DFT results

- Mg3NiO4 in Pm-3m: DFT (r2SCAN) modulus of rigidity (G) 130 GPa, elastic modulus 314 GPa
- CdC2O2N2H6I2 in P-1: DD-r2SCANH with spin-orbit coupling excess of the smallest direct bandgap over the fundamental bandgap at the DD-r2SCANH level 0.10 eV
- Bi2CaCd in P4/nmm: r2SCAN+rVV10 magnetization M 0.0 μB/atom
- AlGa7P8 in F-43m, Si_P: the study of a defect (r2SCAN, against HSE06's band edges) E_form (mid-gap Fermi level, growth conditions favoring the defect) 0.48 eV